DFT results

Formula, Symmetry, System, Theory, Remark, Result
baddeleyite (zirconia), -, "yttrium substitutional on zirconium next to a carbon substitutional on oxygen, charge 0, spin 1/2, on the O site with 3 Zr at a mean 2.09 Å, about C1 symmetry, nucleus: O with 3 Zr at 2.07 to 2.10 Å, 2.77 Å from the atom with the most spin", PBEsol on HSE06 geometries, -, "¹⁷O A_iso -11.0 MHz; axial component of the ¹⁷O hyperfine tensor, (A∥ − A_iso)/2 -4.65 MHz; nuclear quadrupole coupling constant of ¹⁷O -0.68 MHz; Voronoi spin population of the atom 0.033 electrons"
"Pt/InAs(110) (single adatom, bare surface)", -, -, HSE06//r²SCAN+rVV10, "the same calculation in r2SCAN+rVV10 missed its lab check on barriers; the adatom is metastable, as it's lower once it enters or rearranges the surface; it may sink or react before it hops; probably depends on the cell's size", adatom migration barrier for hopping in the most favourable direction 0.388 eV
amorphous oxide of In and Ga in the atomic ratio 2:1, -, "O atom (bonded to 2 In and 2 Ga; to 3 In and 1 Ga without the defect; 2.03 Å from the defect) at an O vacancy (charge +2; the missing O was bonded to 2 In and 1 Ga; nearest metals Ga at 2.0 Å, In at 2.2 Å, In at 2.6 Å, In at 3.0 Å and Ga at 3.4 Å)", HSE06 on r²SCAN geometries, such values missed their lab check; a learned potential made the glass, electric quadrupole coupling constant C_Q of the O-17 nucleus 2.88 MHz
amorphous Si3N4 with NH2 and NH surface densities of 4.3 and 4.3 nm⁻², -, "etch step (*N)2SiF2 + HF(g) + HF(g) → (*N)SiF3 + *NH + HF(g) (HF breaking the Si-N back bond, with a second HF as the proton's relay; once the site has reacted with 1 HF), site: Si, initial bonds: F 1.59 Å, F 1.61 Å, N 1.73 Å, N 1.75 Å, bond broken: 1.73 Å, cell area: 1.16 nm²", r²SCAN+rVV10, "not checked against measurements; one patch of a glass that a learned potential made; one site of one small amorphous model; the surface is metastable, as it has a lower form", reaction energy from separated reactants to separated products at the most favorable site found -1.44 eV
Ga dangling bond (backed by two As and one O) with added F near the interface of Al2O3 on Ga-terminated GaAs(001), -, "depth 0.5 Å in GaAs from interface 2, between its lower cation-terminated (001) face and Al2O3", r²SCAN, "one site in one model; the site was built around H, so may be tight; a lower structure may be missing; not checked against measurements", "Eb(F) at constant q = 0 (vs. free F atom, Eb > 0 means bound) 5.65 eV; E_bind(F) (relative to the isolated atom, εF at the VBM of GaAs, positive if exothermic) 5.10 eV; Eb vs. free F atom (EF = Ev + Eg/2 in GaAs, > 0 if bound) 5.53 eV; BE w.r.t. free F atom (positive = bound, EF at GaAs CB edge) 5.60 eV"
Si2Cl6 adsorbed on Si-terminated IrSi(011) (axes b < a < c) precovered with 19.1 Ir per nm², -, 1.57 nm² cell, r²SCAN+rVV10//rev-vdW-DF2, the same calculation in rev-vdW-DF2 missed its lab check on clean surfaces; the surface itself rearranges, energy of adsorption (negative = exothermic) -1.13 eV
gas-phase ion-pair formation e⁻ + CoCl2(thf) → CoCl2⁻ + THF⁺ + e⁻, -, thf: tetrahydrofuran, PBE0-D3(BJ)//ωB97X-D3(BJ), not checked against measurements, minimum energy thermochemically required for the reaction at 0 K 7.62 eV
adsorbate-free Cu(100) surface, -, "ordered monolayer of the phosphonic acid C11H23O3P (R-PO(OH)2 → RPO3H* + ½ H2, R = undec-10-enyl), molecular coverage 5.26 nm⁻², 2 per periodic cell", optB88-vdW on rev-vdW-DF2 geometries, "this kind of calculation missed its lab check; such changes were mostly too negative; noisy by about 0.05 eV; a proton has passed between the heads, so the equation gives their average form", coating-induced work function change -0.51 eV
NiO in its bulk form, Fm-3m, etch reaction NiO(s) + 2 HCl(g) + pyridine(g) → NiCl2(py)(g) + H2O(g) (py = pyridine), ωB97M-V//r²SCAN+rVV10, only r2SCAN+rVV10 has a lab check's verdict, overall reaction energy per atom removed -0.36 eV
amorphous oxide of Ga and Zn in the atomic ratio 1:2, -, "Zn atom (bonded to 4 O; 3.48 Å from the defect) at an O vacancy with one H 2.6 Å away (charge -1; as H on metal; the missing O was bonded to 4 Zn; the metals nearest to the vacant site are Zn at 1.5 Å, Zn at 1.6 Å, Zn at 1.8 Å, Zn at 2.1 Å and Zn at 3.5 Å)", r²SCAN, "such values missed their lab check; a learned potential made the glass; metals trap two of the electrons, and in HSE06 such forms are almost never as stable as charge +1", zinc-67 quadrupolar coupling C_Q 28.0 MHz; electric field gradient asymmetry parameter 0.55
AgCl (100), -, "reaction Ag* + PMe3(g) → Ag(PMe3)* at a top Ag atom (originally bonded to 4 Cl), 1.81 nm² surface cell", rev-vdW-DF2//r²SCAN+rVV10, "not checked against measurements; the whole slab distorted, so it may not be the real surface", reaction energy of ligand uptake -1.32 eV
titanium disilicide (TiSi2), Cmcm, "freestanding 0.71 nm thick membrane with (001) surface orientation, made, 4-atomic-layer-thick film", RPBE on rescaled r²SCAN geometries, -, "electronic density of states at the Fermi energy, N(EF) 0.525 states/(eV atom)"